Calculated properties

## gaseous Zn(allyl)Cl, name: (allyl)chlorozinc
binary-encounter-Bethe (BEB) theory on G0W0 levels//ωB97X-D3(BJ) results
remark: not checked against measurements
electron-impact ionization rate coefficient (Maxwellian electrons, kT = 2 eV): 3.7e-16 m³/s
electron-impact ionization rate coefficient (Maxwellian electrons, kT = 3 eV): 3e-15 m³/s
electron-impact ionization rate coefficient (Maxwellian electrons, kT = 5 eV): 1.9e-14 m³/s
electron-impact ionization rate coefficient (Maxwellian electrons, kT = 10 eV): 9.9e-14 m³/s